DD-r2SCAN predicts that an Ag dopant on an Al site in α-Al$_2$O$_3$ [R-3c] (spin state with total moment 1 μB for defect charge +1 and 2 μB for defect charge 0) has a ΔQ in the one-dimensional configuration coordinate diagram (+1/0) of 1.36 amu^½ Å and a maximum atomic displacement between charge states +1 and 0 of 0.11 angstrom.
RPBE on r2SCAN geometries predicts that Pd diffusion by exchange with a vacancy in Al1 Os1 [Pm-3m] (replacing aluminum, with an aluminum-site vacancy as its partner) (remark: the same calculation in r2SCAN missed its lab check; a lower, disordered structure isn't counted; an upper bound) has an activation energy of diffusion at a fixed vacancy concentration of 3.29 eV.
r2SCAN ΔSCF predicts that an O atom (neighbours Ga at 1.89 Å (which has 4 O), Ga at 1.92 Å (5 O), Zn at 1.92 Å (4 O); H at 2.25 Å; 2.25 Å from the defect) at interstitial H (charge -1; as H on metal; nearest metals Ga at 1.6 Å, Ga at 1.7 Å, Ga at 2.8 Å, Ga at 3.0 Å and Ga at 3.1 Å) in amorphous Ga-Zn mixed oxide with a molar Ga-to-Zn ratio of 5:1 (remark: not checked against measurements; a learned potential made the glass; usually not the lowest form at this charge; without the cell's charged background, about 0.2 eV higher per unit of positive charge) has an E$_B$(O 1s) − ⟨E$_B$(O 1s, defect-free film)⟩ of -0.93 eV.
ωB97M-V/C-PCM//B3LYP-D4 gives H$_3$PO$_4$-promoted hydrolytic Ge-H bond rupture in the GeH$_2$(SiH$_3$)-H cluster of SiGe in water (3 extra explicit H2O, [etchant] = 1 M, direct route, no adduct) (remark: this method missed its lab check; ωB97M-V's barriers for Ge and SiGe are far above those from measured etch rates) a ΔG‡(25 °C, largest rise from reactants or any earlier minimum) of 168.4 kJ mol⁻¹ and a log₁₀(k$_{TST}$/s⁻¹) per bond (25 °C, [etchant] = 1 M) of -16.7.
r2SCAN ΔSCF on r2SCAN+rVV10 geometries predicts that an O atom (in C2H3O; bonded to C, and to Pt of the surface) of reacted acetic acid (split into C2H3O (on O and Pt) and OH (on Pt)) on Pt(111)-(2×2)-O (θ = 1/4, fcc sites) (at a coverage of 0.94/nm²) (remark: not checked against measurements; other products may be lower) has an O 1s binding energy shift relative to O bonded to C in gas-phase AcOH (work function of the adsorbate-free surface added) of -1.49 eV, an O 1s BE shift, initial-state part (adsorbate-free surface WF added, reference: O bonded to C in gas-phase AcOH) of 2.05 eV and an electronic relaxation part of the work-function-corrected oxygen 1s XPS shift vs. O attached to C in AcOH vapour (Φ of the adsorbate-free surface added) of -3.54 eV.
rev-vdW-DF2 gives an ordered monolayer of the thiol C7H8S (R-SH → RS* + ½ H2, R = benzyl) on clean aluminum (111) surface (2-molecule cell, 4.84 molecules/nm²) (remark: not checked against measurements) a WF of the uncoated surface of 4.27 eV.
rev-vdW-DF2//r2SCAN+rVV10 gives the etch step (*Sb)2(*SbH)GaCl → the surface without it + GaCl(g) (GaCl leaving; once the site has reacted with 1 HCl) on clean GaSb(110) (simulation cell with a 1.58 nm² cross-section parallel to the surface) (remark: not checked against measurements) an energy change of reaction through to fully separated products of 1.53 eV and a ΔE$_{des}$ of the gaseous product of 0.83 eV.
r2SCAN on HSE06 geometries predicts that an Al dopant on a Ge site next to a Si dopant on a Ge site in alpha-quartz GeO$_2$ (charge 0, spin 1/2, about C1 symmetry, nucleus: O with 1 Ge at 1.82 Å and 1 Al at 1.87 Å, with the most spin) (remark: HSE06, which gave the structure, may spread the hole too far) has a ¹⁷O NQCC of -9.54 MHz and a N↑ − N↓ in the atom's Voronoi cell of 0.681 electrons.
PBE0-D3(BJ)//ωB97X-D3(BJ) predicts that the gas-phase reaction of Rh(hfac)(CO)$_2$ with HCl giving RhCl(CO)$_2$ and hexafluoroacetylacetone (enol form) (Hhfac: hexafluoroacetylacetone (enol), hfac: hexafluoroacetylacetonate) (remark: the same calculation in ωB97M-V missed its lab check on activation energies; the saddle lies below the separated products) has a H(TS) − H(separated reactants) at 298 K on the singlet (S = 0) surface of 52.1 kJ mol⁻¹.
PBEsol on HSE06 geometries predicts that a N dopant on an O site next to an Y dopant on a Zr site in zircon (ZrSiO$_4$) (charge 0, spin 1, about Cs symmetry, nucleus: O with 1 Si at 1.60 Å and 2 Zr at 2.14 to 2.28 Å, 2.7 Å from the atom with the most spin, mean of 2 alike) (remark: the sign means little, as η is near 1) has a ¹⁷O NQCC of -2.02 MHz.
PBEsol predicts that W [Pm-3n] (A15 structure, (001)[010] shear, all other stress components relaxed) has a true shear stress at a shear strain of 1.4% of 1.44 GPa, a true shear stress at a shear strain of 3.5% of 3.64 GPa, a true shear stress at a shear strain of 7% of 7.34 GPa, a true shear stress at a shear strain of 10.5% of 11.0 GPa, a true shear stress at a shear strain of 14% of 14.6 GPa and a true shear stress at a shear strain of 17.5% of 17.8 GPa.
r²SCAN gives a Ga atom (bonded to 4 O; 2.89 Å from the defect) at interstitial H (charge +1; as a hydroxyl; nearest metals Ga at 2.4 Å, Ga at 2.8 Å, Ga at 2.8 Å, Zn at 2.8 Å and Ga at 2.9 Å) in amorphous phase of In-Ga-Zn-O with 1:2:1 cation stoichiometry (remark: not checked against measurements; a learned potential made the glass; includes a lasting rearrangement of the glass; without the cell's charged background, about 0.2 eV higher per unit of positive charge; with the core hole its sign may differ) an initial-state gallium 1s core-electron binding energy minus its mean value in the film without defects of 0.52 eV and an initial-state Ga 1s core-level binding energy shift relative to the same atom in the defect-free structure of 0.52 eV.
PBEsol on HSE06 geometries predicts that Al on Hf's site next to La on Hf's site in monoclinic HfO2 [P21/c] (charge -1, spin 1/2, about C1 symmetry, nucleus: Hf with 7 O at 2.02 to 2.32 Å, 2.13 Å from the atom with the most spin) (remark: this charge is never the stable one; the isotropic part lacks core polarization) has an isotropic hyperfine coupling constant of ¹⁷⁷Hf of -16.6 MHz and a dipolar ¹⁷⁷Hf hyperfine coupling constant T (A∥ = a$_{iso}$ + 2T) of -0.55 MHz.
r2SCAN-D4//rev-vdW-DF2 predicts that the sublimation 1/2 Cu2(C6H6F9O3P)4(O2CCF3)2(s) → CuC14F21H12O8P2(g) (C6H6F9O3P has SMILES FC(F)(F)COP(OCC(F)(F)F)OCC(F)(F)F) (molecular crystal, space group P21/c, 2 formula units per primitive cell, an ordered model of a disordered crystal) (remark: the same calculation in rev-vdW-DF2 missed its lab check on differences between like compounds) has an electronic sublimation energy (no vibrational corrections) of 178.3 kJ mol⁻¹ and a subl. enthalpy (298 K) of 173.2 kJ mol⁻¹.
HSE06 predicts that Si occupying one C site near the interface between (1-100)-oriented 4H-SiC and its SiO$_2$ overlayer (interface 2, 2.1 Å deep in SiC (4H polytype), site with Si coordination number 4) (remark: one site in one model; a metastable level; includes a wider rearrangement of the stack; its depth differs with its charge; this method missed its lab check; includes rebonding) has an optical transition level for charge +2 → +1 above E$_V$ of 4H-SiC of 2.76 eV, a structural relaxation energy after vertical charging, q = +2 to q = +1 of 1.56 eV and a ΔQ = (Σ m$_i$ ΔR_i²)^½ between charge states +2 and +1 of 25.0 amu^½ Å.
HSE06 gives Rh on Zr's site in monoclinic ZrO2 [P21/c] (charge +2, spin 3/2, about C1 symmetry) (remark: a lower, rearranged state exists) a net unpaired spin on all oxygen atoms combined of 1.90 electrons, a net unpaired spin on all rhodium atoms combined of 1.14 electrons and a net unpaired spin on all zirconium atoms combined of -0.03 electrons.
HSE06 predicts that an O vacancy near the interface of amorphous Al$_2$O$_3$ on bixbyite In$_2$O$_3$(001) (z = 0.1 Å into amorphous Al$_2$O$_3$, with z = 0 at interface 1) (remark: one site in one model; a metastable level; includes a wider rearrangement of the stack; this method missed its lab check) has an ε(+1/0) relative to the valence band maximum of bixbyite In$_2$O$_3$ of 2.19 eV.
r2SCAN+rVV10 predicts that wurtzite Zn$_{0.67}$Mg$_{0.33}$O(0001) sandwiched between short-circuited Zr-terminated ZrB$_2$(0001) electrodes (8 cation planes thick, ordered alloy with zigzag chains of the rarer cation, AlB2-type ZrB2 strained to fit the film, single domain, at the interface that the polarization points toward) (remark: not checked against measurements; an interface reacted) has a vertical distance between the outermost film cations and the electrode's surface plane of 3.17 angstrom, a buckling of the first electrode layer of 0.01 angstrom, a net charge of the nearer electrode half by Bader partitioning, normalised to interface area of 11.47 e/nm², an average net charge on the film's outermost oxygen atoms from Bader analysis of -1.40 e and a signed distance from the film's outermost cation plane to its outermost oxygen atom (outward positive) of 1.98 angstrom.
BEEF-vdW on rescaled rev-vdW-DF2 geometries gives N-terminated ε-TaN(10-11) with one Ta atom 3.7 Å below the surface replaced by Hf (remark: the same calculation in rev-vdW-DF2 missed its lab check on pure metals) an energy to replace one tantalum atom with hafnium using the elemental solids as reservoirs of -1.26 eV.
HSE06 on r2SCAN geometries predicts that Rh on Si's site at the 90° Shockley partial in Si [Fd-3m] (Burgers vector 1/6⟨112⟩, line along ⟨110⟩, glide plane (111), core structure: glide set, with the single-period reconstruction, one defect per 15.4 Å of line) (remark: the same calculation in r2SCAN missed its lab check) has an E$_b$ to the dislocation (E$_b$ > 0 attractive), E$_F$ at midgap, q$_{core}$ = -1, q$_{bulk}$ = +1 of 1.46 eV, a binding energy to the dislocation in charge state 0 (positive = attractive) of 1.23 eV and a binding energy to the dislocation in charge state -1 (positive = attractive) of 1.77 eV.
r2SCAN+rVV10 predicts that a loss peak (mostly the O-H stretch of OH bonded to La) in the infrared difference spectrum (after less before, reacting groups only, field normal to the surface, 20 cm-1 line width) of the step La-O-H* + Hf(NMe2)4 → La-O-Hf(NMe2)3* + HNMe2 (earlier: LaCp3 binds at O-H and loses Cp as CpH, then H2O replaces the grafted group's Cp with OH, releasing CpH (twice)) on low-cristobalite SiO$_2$(101) (single-silanol coverage: 4.9 nm⁻²) (cell covering 1.6 square nanometres) (remark: such values missed their lab check in r2SCAN+rVV10; other bonds also changed, which the equation doesn't show; the product may have lower forms) has a ν̃_harm of 3864 cm^-1.
r²SCAN gives Au on B's site in BN [F-43m] a nearest-neighbour distance d$_{NN}$ of Au (neighbour: N), charge -1 of 1.95 angstrom, an Au dopant offset from the lattice site at q = -1 of 0.03 angstrom, a nearest-neighbour distance d$_{NN}$ of Au (neighbour: N), charge -2 of 1.97 angstrom and an Au dopant offset from the lattice site at q = -2 of 0.02 angstrom.
HSE06 on r2SCAN geometries predicts that an O atom (bonded to 4 In; 3.70 Å from the defect) at an O vacancy (charge +2; the missing O was bonded to 3 In and 1 Ga; nearest metals In at 2.4 Å, In at 2.4 Å, Ga at 2.5 Å, In at 2.6 Å and Ga at 3.1 Å) in amorphous In-Ga mixed oxide with a molar In-to-Ga ratio of 1:1 (remark: such values missed their lab check; a learned potential made the glass; includes a lasting rearrangement of the glass) has a ¹⁷O quadrupolar coupling constant C_Q of -1.04 MHz.
ωB97M-V/SMD//B3LYP-D4 gives the aqueous cleavage of the Si-Si bond of SiH2-SiH2 in the ring SiH2(SiH2)5 (a cluster model of amorphous silicon) by HF2⁻ (3 further explicit waters, etchant at 1 mol/L, associative path) (remark: this method missed its lab check) an electronic energy of the pre-reaction complex with respect to the separated reactants of -23.6 kJ mol⁻¹, a TS1 electronic energy relative to infinitely separated reactants (Si-F bond forming, 2 H transfers) of 12.1 kJ mol⁻¹, an electronic energy of INT1 (adduct) relative to the isolated reactants of -2.4 kJ mol⁻¹, an electronic energy of the second intermediate (bond cleaved, new group on the central atom) relative to the separated reactants of 27.9 kJ mol⁻¹, a ΔE(TS3) vs. separated reactants (2 H transfers) of 50.5 kJ mol⁻¹ and a product complex (PC) electronic energy relative to infinitely separated reactants of -114.0 kJ mol⁻¹.
HSE06-D3(BJ)//r2SCAN+rVV10 gives the reaction As4(g) → As4* (adsorption of a growth species) on clean InP(110) (1.47 nm² cell) (remark: its k-points omit Γ, so the gap may be too wide) a calculated thin-slab gap with surface states, substrate before adsorption of 2.38 eV, a pre-adsorption slab HOMO vs. E$_{vac}$ of -5.83 eV, an E$_{LUMO}$ of the slab before adsorption, referenced to the vacuum level of -3.46 eV, a calculated gap between the highest occupied and lowest unoccupied levels of the slab with the molecule adsorbed of 2.29 eV, a top of the occupied states of the slab with the molecule adsorbed, relative to vacuum of -5.47 eV and a lowest unoccupied level of the slab with the molecule adsorbed, relative to vacuum of -3.18 eV.
transition-state theory with Eckart tunneling on CCSD(T)//ωB97X-D3(BJ) gives the gas-phase oxidative-addition pathway from RhCl(CO)$_2$ + H$_2$S to RhH(SH)Cl(CO)$_2$ (remark: the same calculation in ωB97M-V missed its lab check on rates; overstated, as the saddle lies below the reactants; may be far slower at low pressure; its basis overbinds saddles with such heavy atoms, so the barrier is probably too low) a log₁₀ of the second-order rate constant (cm³ molecule⁻¹ s⁻¹) in the infinite-pressure limit at 100 °C of -9.8, a log₁₀ of the second-order rate constant (cm³ molecule⁻¹ s⁻¹) in the infinite-pressure limit at 200 °C of -10.5, a log₁₀ of the second-order rate constant (cm³ molecule⁻¹ s⁻¹) in the infinite-pressure limit at 300 °C of -11.0 and a log₁₀ of the second-order rate constant (cm³ molecule⁻¹ s⁻¹) in the infinite-pressure limit at 400 °C of -11.4.
HSE06 predicts that a Fe dopant on a Zn site in O1 Zn1 (spin state with total moment 5 μB for defect charge +1 and 4 μB for defect charge 0) (remark: from an extrapolated curve; such barriers missed their lab check, and real ones can be far lower) has a Marcus activation energy for electron capture by the defect in charge state +1 of 0.21 eV and a ΔE$_b$ for h⁺ capture (Marcus), initial charge state 0 of 0.67 eV.
r2SCAN+rVV10 predicts that the reaction H2(g) + Cl* → H* + HCl(g) (exchange with a surface group; the molecule's H atom bonds to the surface group's Cl atom, and the rest of the molecule stays on the surface) at a surface Al atom on otherwise clean AlAs(110) (a neighbouring As bears H, 1.36 nm² cell) has a ΔZPE_ads before reaction of 0.08 eV and a ΔZPE of reaction (separated reactants → separated products) of 0.05 eV.
r²SCAN predicts that an O atom (bonded to 2 Ga and 1 Zn; 2.84 Å from the defect) at an O vacancy (charge +2; the missing O was bonded to 1 Ga and 2 Zn; nearest metals Ga at 2.3 Å, Zn at 2.4 Å, Zn at 2.9 Å, Ga at 2.9 Å and Ga at 3.1 Å) in amorphous Ga-Zn mixed oxide with a molar Ga-to-Zn ratio of 1:1 (remark: such values missed their lab check; a learned potential made the glass) has a ¹⁷O quadrupolar coupling constant C_Q of 4.70 MHz and a η (EFG) of 0.26.
r²SCAN predicts that an In atom (bonded to 6 O; 3.56 Å from the defect) at an O vacancy holding two H (charge +2; as one H on metal and a hydroxyl; the missing O was bonded to 3 In and 1 Zn; nearest metals Zn at 1.8 Å, In at 2.2 Å, In at 2.3 Å, In at 2.8 Å and In at 3.0 Å) in amorphous In-Zn mixed oxide with a molar In-to-Zn ratio of 1:1 (remark: not checked against measurements; a learned potential made the glass; without the cell's charged background, about 0.2 eV higher per unit of positive charge; with the core hole its sign may differ) has an initial-state indium 1s core-electron binding energy minus its mean value in the film without defects of 0.19 eV and an initial-state In 1s core-level binding energy shift relative to the same atom in the defect-free structure of 0.06 eV.
LAK on r2SCAN geometries gives an O atom (bonded to 3 Ga and 1 Zn; 3.95 Å from the defect) at interstitial H (charge +1; as a hydroxyl; nearest metals Ga at 2.4 Å, Zn at 2.5 Å, In at 2.6 Å, In at 2.8 Å and Zn at 3.4 Å) in amorphous In-Ga-Zn oxide (In:Ga:Zn = 1:4:1) (remark: such values missed their lab check; a learned potential made the glass) a ¹⁷O quadrupolar coupling constant C_Q of 3.27 MHz.
RPBE//rev-vdW-DF2 predicts that the loss of one H atom from adsorbed CH$_3$CH$_2$I to the Rh(111) surface, leaving CH$_2$CH$_2$I* and H*, at an iodine precoverage of 5.0 atoms per nm² (1.01 nm² of surface per periodic cell) (remark: the reactant is unbound in this method, so this means little) has an energy barrier for the surface reaction from the adsorbed initial state of 1.69 eV.